Calculated properties

## NbWAlC (#164)
HISS+SOC results
density of electronic states g(E) within roughly 0.4 eV on either side of the Fermi level: 0.325 states/eV per atom

## CeCoGe3 (#107)
r2SCAN+SOC results
density of electronic states g(E) within roughly 0.4 eV on either side of the Fermi level: 1.636 states/eV per atom